Calculated properties

InAl3Sb2As2 (P-4m2) | PET-OMAD-S (machine-learned potential) | second-order elastic constant C44: 37.32 GPa | VRH Poisson's ratio: 0.273 | HV (empirical estimate): 4.347 GPa | polycrystalline longitudinal sound velocity: 4.532 km s⁻¹ | polycrystalline transverse sound velocity: 2.533 km s⁻¹ | θD from the mean sound velocity: 279.0 K